Computed values

| Compound | Space group | Case | Theory | Remark | Result |
|---|---|---|---|---|---|
| MgCuPI | Pmm2 | - | DFT (r2SCAN) | - | electronic density of states near the Fermi level (within about 0.4 eV) 0.460 states/eV per atom |
| MoI3 | Pmmn | neutral Mo-on-I antisite (site 2 of 4), 32-atom cell | r2SCAN+rVV10 | - | net spin magnetization integrated over the cell 1 μ_B; maximum spin magnetic moment on a single atom 2.219 μ_B |
| Pt₂Ni(001) slab | I4₁/amd | 5.7 Å film | DFT (PBEsol) | - | surface formation energy 2.55 J/m² |
| Mg₂In₄Ga | P1 | Sn dopant on an In site (SnIn) (site 8 of 8), 1 in 16 | r2SCAN+rVV10 | doubtful: it includes the strain energy of another functional's geometry | ΔE_sub 0.09 eV |
| La₂FeSnO₆(112̄0) slab | R3̄ | 8.7 Å film | r2SCAN+rVV10 | not the ground state; doubtful: it includes the strain energy of another functional's geometry | surface formation energy 1.12 J/m² |
| CsRbTeF₆ | P3 | neutral F vacancy (VF) (4-fold site), 27-atom cell, from the pure elements | DFT (PBEsol) | - | E_f 3.97 eV |
| Y2GaTe | Cmcm | (001) surface, 10.3 Å film | hybrid DFT (HSE06) | doubtful: it includes the strain energy of another functional's geometry | surface formation energy 1.09 J/m² |
| Ta₃Zn₂N | P4₁32 | - | DFT (r2SCAN) | - | ΔH_f -0.61 eV/atom |
| LiNi₂Si | - | (110)-oriented slab, about 10 Å thick, with Cd for the outermost Li | DFT (PBEsol) | - | WF 4.37 eV |
| Ge3Si | Pmc21 | - | DFT (r2SCAN) | - | calculated bandgap energy 0.30 eV |
| Mg₆ZrS₈ | I4/mmm | P dopant on a S site (PS) (6-fold site), 1 in 16 | DFT (PBEsol) | doubtful | net spin magnetization integrated over the cell 0.330 μ_B; maximum spin magnetic moment on a single atom 0.091 μ_B |
| Ga3P2As | Pmn21 | Sb substituting for As, 1 in 4 | r2SCAN+SOC | - | calculated widest gap in the density of states around E_F 1.195 eV; calculated electronic gap between occupied and empty levels 1.195 eV |
| ordered LiCl₀.₇₅Br₀.₂₅ | Pm3̄m | Hg dopant on a Li site (HgLi) (next to 6 Cl), 1 in 16 | DFT-LDA | doubtful: it includes the strain energy of another functional's geometry | ΔE_sub 4.34 eV |
| half-Heusler ZrPdGe | F-43m | (110) surface, 10.8 Å film | hybrid DFT (HSE06) | - | calculated bandgap energy 0.22 eV |
| La₆GeTe₅ | C2/m | Cl dopant on a Te site (ClTe) (site 3 of 3), 1 in 15 | vdW-DF | - | electronic density of states near the Fermi level (within about 0.4 eV) 0.636 states/eV per atom |
| Y₂Au₄ZnGa₃ | P4̄m2 | neutral Ga vacancy (VGa) (5-fold site), 30-atom cell, from the pure elements | DFT (r2SCAN) | - | E_f 1.20 eV |
| Y₅IrZn₄(110) slab | P4/mmm | 9.9 Å film | SevenNet-l3i5 (machine-learned potential) | - | surface formation energy 0.70 J/m² |
| Al6PAs5 | C2 | (100) surface, 12.0 Å film | TASK | - | calculated bandgap energy 1.92 eV |
| WRhPtNi | I-4m2 | (100) surface, 9.5 Å film | hybrid DFT (HSE06) | - | electronic density of states near the Fermi level (within about 0.2 eV) 0.626 states/eV per atom |
| ordered GeSe₀.₅Te₀.₅ | R3m | neutral Te vacancy (VTe), 28-atom cell | r2SCAN+rVV10 | - | average outward movement of the atoms coordinating the defect site -0.132 angstrom; maximum change in position of a host atom 0.316 angstrom |
| Y₂VAsO₈(100) slab | I4̄m2 | 7.1 Å film | vdW-DF-cx | - | electron affinity χ 3.97 eV |
| WSTe | F-43m | Br substituting for S, 1 in 16 | DFT (r2SCAN) | doubtful: the cells may differ in a second way, such as a distortion that only some of them made, so their differences needn't come from the stated change | unit-cell edge length a 10.29 angstrom; per-atom volume change ΔV/V_0 0.173 % |
| Cs₂Tl₃Cl₅ | C2/m | - | DFT (r2SCAN) | - | electron effective mass m* 0.86 mₑ |
| body-centered cubic niobium metal | - | Ru substitutional (RuNb), 1 in 32 | DFT (PBEsol) | - | ΔE_sub -0.91 eV |